Al2O3 (amorphous) contacted on both sides by TaN(001), O atom (bonded to 1 Al at 1.71 Å and 1 Ta at 1.90 Å with an angle of 139°; 2.0 Å into the amorphous Al2O3 from the electrode's outer plane) in a stack by LAK ΔSCF on r2SCAN geometries (remark: atoms' shifts narrowly missed their lab check; one small model of the interface; the stack has a lower, rebuilt form; the shift's zero is unsure by a few tenths of an eV) -> O 1s core-level shift with respect to the mean binding energy in a-Al2O3 3–5.5 Å from the metal -1.85 eV
hydroxylated bixbyite Y2O3(111), with 3.1 bridging OH per nm², etch step *Y + *OH + HCl(g) + H2O(g) → *Y-Cl + H2O(g) + H2O(g) (HCl turning OH into H2O, with H2O as the proton's relay), 1.94 nm² cell by ωB97M-V//r2SCAN+rVV10 (remark: not checked against measurements) -> total co-adsorption energy of the two molecules in the initial state, negative for binding -0.97 eV, reaction energy from the separated reactants to the separated products -1.11 eV, reaction energy from the separated reactants to the adsorbed products, before desorption -2.71 eV, energy to desorb both gaseous products 1.60 eV
amorphous phase of In-Ga-Zn-O with 3:2:1 cation stoichiometry, 12 Zn atoms, pristine, quenched model 3 by LAK on r2SCAN geometries (remark: such values missed their lab check; a learned potential made the glass) -> average absolute nuclear quadrupole coupling constant C_Q of ⁶⁷Zn across all sites 21.6 MHz, mean absolute value of C_Q (e²qQ/h) for ⁶⁷Zn in the 9 ZnO4 polyhedra 24.1 MHz, mean absolute value of C_Q (e²qQ/h) for ⁶⁷Zn in the 3 ZnO5 polyhedra 14.1 MHz
ligand-exchange channel of the gas-phase IrCl(CO)3 + SiH3N(CH3)2 reaction leading to Ir(N(CH3)2)(CO)3 + SiH3Cl by ωB97X-D3(BJ) -> entropy of activation at 298 K and 1 bar (singlet pathway, from separated reactants) -194.1 J/(mol K), zero-point energy of the singlet transition state relative to the separated reactants 4.9 kJ mol⁻¹
tetragonal strontium titanate, Os at the Ti position (Os(Ti)), charge 0, spin 1, about C1 symmetry, nucleus: O with 1 Os at 1.94 Å, 1 Ti at 2.00 Å and 3 Sr at 2.68 to 2.78 Å, 1.94 Å from the atom with the most spin by r2SCAN on HSE06 geometries (remark: some of the distortion may be the host's own) -> ¹⁷O quadrupole coupling constant -3.13 MHz, net spin within the atom's Voronoi cell 0.167 electrons
β-Si3N4(10-10) (4.5 NH2/nm², 4.5 NH/nm²) after uptake of 1.5 HCl/nm², periodic surface cell, 1.32 nm² in area by r2SCAN+rVV10 -> average Bader charge, before surface modification, on surface N atoms that receive 1 added H -1.57 e, mean Bader charge of surface N bonded to 1 added H, after modification -1.49 e
a-InZnO (In:Zn = 2:1), O atom (neighbours Zn at 2.02 Å (which has 4 O), In at 2.06 Å (5 O), In at 2.16 Å (4 O), In at 2.24 Å (6 O)), defect-free, melt-quenched sample 1, broadened by 1 eV, energy scale aligned to the experimental peak of ZnO by LAK with a full core hole on r2SCAN geometries (remark: such values missed their lab check; a learned potential made the glass) -> photon energy at which the O K-edge absorption cross section first reaches 0.25 Mb 531.61 eV, O K-edge XAS centroid (528–548 eV) 538.32 eV, O K-edge XAS peak position (1st of 3 peaks) 534.1 eV, O K-edge absorption peak energy (2nd of 3 peaks) 537.2 eV, position of the 3rd of 3 oxygen K-edge X-ray absorption peaks 539.4 eV
the reaction Si2Cl6* → 2 SiCl3* on Ni-terminated δ-Ni2Si(100) (axes b < a < c) precovered with 3.8 Cl per nm², 1.05 nm² cell by harmonic transition-state theory on optB88-vdW//rev-vdW-DF2 (remark: the same calculation in rev-vdW-DF2 missed its lab check on clean surfaces' barriers; the layer rearranges into a higher form than its reference, and a lower one may exist; the barrier may be too high, as the path starts above the reactants' lowest state; the surface itself rearranges; only an estimate, as no saddle converged; may be too fast, as any rise to the separated fragments isn't counted) -> log10 of the forward rate constant in s⁻¹ at 200 °C 5.5, log10 of the forward rate constant in s⁻¹ at 300 °C 6.6, log10 of the forward rate constant in s⁻¹ at 400 °C 7.4
AgCl(100), reaction AgBr* → Ag vacancy + AgBr(g) at a top Ag atom (originally bonded to 4 Cl), 1.81 nm² cell by HSE06-D3(BJ)//r2SCAN+rVV10 (remark: not checked against measurements; the whole slab distorted, so it may not be the real surface) -> etch product desorption energy 2.91 eV
reactant-complex minimum on the gas-phase potential energy surface for the protolysis RuCl4 + (CH3)3CNH2 → Ru((CH3)3CNH)Cl3 + HCl, 2S+1 = 1 by ωB97M-V//ωB97X-D3(BJ) (remark: not checked against measurements; a ground state's spin is unsure; spin-contaminated) -> enthalpy minus the summed enthalpies of the isolated reactants, all at 298 K -104.7 kJ mol⁻¹
bare rutile SnO2(110), ligand transfer O* + TiF4 → O-TiF3* + F*, which hands F to a top Sn atom (originally bonded to 5 O), 1.29 nm² cell by r2SCAN+rVV10 (remark: sensitive to the slab's thickness; the saddle may be that of another motion) -> zero-point correction to the activation barrier from the adsorbed state -0.01 eV, change in zero-point energy from the separated reactants to the transition state 0.03 eV
amorphous In-Ga oxide (In:Ga = 3:1), O atom (bonded to 2 In and 1 Ga; 3.90 Å from the defect) at interstitial H (charge -1; as a hydroxyl; nearest metals In at 2.3 Å, In at 2.4 Å, In at 2.7 Å, In at 2.9 Å and In at 2.9 Å) by HSE06 on r2SCAN geometries (remark: such values missed their lab check; a learned potential made the glass; metals trap two of the electrons, and in HSE06 such forms are almost never as stable as charge +1) -> C_Q(¹⁷O) 4.78 MHz
an extra C atom in amorphous Ta50Si20N30, in one cell, at the highest saddle of the easiest endless path, with nearby atoms Ta 1.98, Si 1.99, Ta 2.05, Ta 2.23 Å away by DFT-r2SCAN (remark: a learned potential made the glass) -> imaginary wavenumber of C with the host held fixed, lowest of its three modes 237 1/cm, median of the three carbon vibration frequencies in the frozen-host approximation 540 1/cm, vibrational frequency ν_max of C (highest of 3 modes, fixed host) 883 1/cm
bare Cu(111), Bi atom (bonded to 3 Cu of the surface) of reacted BiCl3 (split into Bi (on Cu) and 3 × Cl (on Cu)), coverage 1.14 per nm² by r2SCAN+rVV10 (remark: other products may be lower) -> Bi(adsorbate)-Cu(surface) bond distance 2.59 angstrom, Δz above the uppermost heavy atom of the adsorbate-free surface 2.1 angstrom
SiHCl3 adsorbed on Si-terminated CoSi2(111) precovered with 1.3 iPr-amd per nm², 1.49 nm² cell, iPr-amd: N,N'-diisopropylacetamidinate by rev-vdW-DF2 -> Bader charge on the adsorbate (net) -0.03 e, change in surface work function after adsorption 0.10 eV, highest unscaled harmonic adsorbate frequency ω_max 2224 1/cm
ZrN (space group Fm-3m), cleavage on the (110) plane, with a stepped cut in a cell of 4.59 × 6.49 Å by PBEsol on rescaled r2SCAN geometries (remark: not checked against measurements; may be of another magnetic state) -> Griffith work of fracture after relaxation (both fracture surfaces together, lowest-energy structure identified by r2SCAN) 4.77 J m-2
SiMe4 adsorbed on bare Pd(111), molecular adsorption, coverage 0.95 nm⁻² by r2SCAN+rVV10 -> minimum H-Pd distance between adsorbate H and surface Pd 2.13 angstrom, largest Δd(C-H) on adsorption 0.019 angstrom
H2 adsorbate on RhSi(011) in the MnP structure type (axis setting b < a < c), Si-terminated and precovered with 12.6 Si atoms per nm², slab area 1.58 × 10⁻¹⁴ cm² per cell by rev-vdW-DF2 (remark: this method missed its lab check on clean surfaces; the search may have missed a lower arrangement of the layer) -> adsorption energy (negative values indicate binding) -0.07 eV, change in adsorption energy relative to the clean surface (positive = weaker binding) -0.02 eV
monoclinic Ga₂O₃, Tc dopant on a Ga site, charge +3, spin 1/2, on the Ga site with 4 O at a mean 1.84 Å, about Cs symmetry, nucleus: Tc with 4 O at 1.73 to 1.76 Å, part of the defect and with the most spin by DFT-HSE06 (remark: not checked against measurements) -> quadrupole coupling constant C_Q of ⁹⁹Tc -18.7 MHz, η_EFG 0.52
COOH adsorbed on Mo(110) precovered with 4.5 N(CH3)2 per nm², 1.12 nm² cell by RPBE//rev-vdW-DF2 (remark: the same calculation in rev-vdW-DF2 missed its lab check on clean surfaces; the layer rearranges into a higher form than its reference, and a lower one may exist) -> E_form (ref. H2O(g), CH4(g), H2(g)) 2.42 eV, change in adsorption energy relative to the clean surface (positive = weaker binding) 0.88 eV
cyclo[C(CH3)(O)CHCCCH]* → CH3C(O)CHCCCH* on Rh(100) by r2SCAN+rVV10//rev-vdW-DF2 (remark: not checked against measurements) -> reaction energy at infinite separation of the adsorbed species -0.78 eV
amorphous In-Ga-Zn oxide (In:Ga:Zn = 2:3:1), In atom (bonded to 5 O; 2.52 Å from the defect) at interstitial H (charge +1; as a hydroxyl; nearest metals In at 2.5 Å, In at 2.6 Å, In at 2.8 Å, In at 2.9 Å and Ga at 3.1 Å) by DFT-r2SCAN (remark: such values missed their lab check, which had only other elements; a learned potential made the glass) -> ¹¹⁵In NMR quadrupolar coupling parameter C_Q 251 MHz, quadrupolar asymmetry 0.70
h-boron nitride, Si at the B position adjacent to Be at the B position (Si(B)–Be(B)), at the measured lattice, charge -1, spin 1/2, about C1 symmetry, nucleus: N with 3 B at 1.44 to 1.45 Å, 3.17 Å from the atom with the most spin by PBEsol on HSE06 geometries (remark: this charge is never the stable one) -> ¹⁴N isotropic hyperfine coupling constant 12.7 MHz, ¹⁴N dipolar HFCC A_dip (A∥ = A_iso + 2A_dip) 2.37 MHz, ¹⁴N NQCC 0.08 MHz, net spin within the atom's Voronoi cell 0.062 electrons
ZnO(0001) (wurtzite, hydroxylated, 5.6 bridging OH/nm²), Mo atom (bonded to 6 F, and to O of the surface) of intact adsorbed MoF6, adsorbed at a surface density of 0.92 × 10¹⁴ per cm² by r2SCAN+rVV10 (remark: the slab has an unscreened polarization field; partly dissociated, with a bond stretched by over 18%; a bond of the surface opens) -> min. Mo-F bond distance 1.86 angstrom, max. Mo-F bond distance 2.18 angstrom, Mo(adsorbate)-O(surface) bond distance 1.71 angstrom, Δz above the uppermost heavy atom of the adsorbate-free surface 1.7 angstrom
Ga3AlP4 (space group P-43m), Sb on Al's site, an ordered alloy by G₀W₀@r2SCAN + r2SCAN relaxation energies (remark: not converged with the cell's size; not checked against measurements) -> E(2+/1+) - E_VBM 1.25 eV, E(1+/0) - E_VBM 1.63 eV
TS for N penetration into the Si/Ti-terminated TiSi(210) surface, axes b < c < a, 1.0 N atoms/nm², between its most stable site on the surface and that up to 2.15 Å deep by rev-vdW-DF2 -> largest atomic displacement in the host lattice 0.19 angstrom, host strain energy E_strain 0.39 eV
indium phosphide (InP) (space group F-43m), ordered Al-for-In substitution (1 per 8 In sites), F-43m In7AlP8 cell, zero net charge, [111] tensile loading, transverse and shear stresses relaxed by RPBE -> true stress at 1% tensile strain 1.00 GPa, true stress at 2.5% tensile strain 2.47 GPa, true stress at 5% tensile strain 4.77 GPa, true stress at 7.5% tensile strain 6.79 GPa, true stress at 10% tensile strain 8.39 GPa, true stress at 12.5% tensile strain 9.46 GPa
free-standing rutile (P42/mnm) GeO2(101) slab with 6 cation layers, 2 added O per 46 Å² on each face, bound as peroxide, 2×1 supercell by r2SCAN+rVV10 (remark: the same calculation in HSE06 missed its lab check; the k-mesh can miss a band edge) -> ionisation energy I from bulk E_v (mean of top and bottom faces) 9.08 eV
Nb (space group Im-3m), free-standing 1.17 nm thick (110) film, 5 atomic layers, with 6.4 F atoms/nm² adsorbed in an ordered layer on the top face by DFT-r2SCAN (remark: not checked against measurements) -> [E(slab + n F) − E(slab) − (n/2) E(F2)]/n without ZPE -4.93 eV
first transition state in the aqueous cleavage of the Si-As bond of SiH2(OH)-AsH2 (a cluster model of arsenic-doped silicon) by HF with H3O⁺, 3 further explicit waters, etchant at 1 mol/L, its parts already together, associative path; at this point: Si-F forms and 3 H transfers by ωB97M-V/SMD//B3LYP-D4 -> bond order (Wiberg) of the Si–As linkage to the departing fragment 0.96, IAO-derived charge of the silicon center 0.95 e, q_IAO(leaving As) -0.10 e, Wiberg bond index of the forming Si–F bond 0.20
monoclinic HfO2 (space group P21/c), Mg on Hf's site next to interstitial Cu, charge 0, spin 1/2, about C1 symmetry, nucleus: O with 1 Cu at 1.93 Å and 3 Hf at 2.12 to 2.19 Å, 1.93 Å from the atom with the most spin by PBEsol on HSE06 geometries -> ¹⁷O A_iso -25.0 MHz, anisotropic part b of the ¹⁷O hyperfine interaction (A∥ = a_iso + 2b) -16.9 MHz, ¹⁷O quadrupole coupling constant -3.11 MHz, net spin within the atom's Voronoi cell 0.099 electrons
Si vacancy near the SiO2/Si(001) interface (model 3), 0.5 Å into the Si from interface 1, at a site bonded to 4 Si by DFT-HSE06 (remark: one site in one model; includes a wider rearrangement of the stack; its rebonding leaves an atom further out short of a bond; this method missed its lab check) -> effective U for charge state -1 -0.16 eV